First-principles data

atomic H adsorbed on Ru(0001) precovered with 4.9 C2H5 per nm² (1.02 nm² cell) was studied in rev-vdW-DF2 (remark: this method missed its lab check on clean surfaces; the layer has a lower arrangement that the search missed; the search may have missed a lower arrangement of the layer), where its formation energy (against H2(g)) equals -0.50 eV and its change in adsorption energy from the clean surface (positive if weaker) equals 0.12 eV.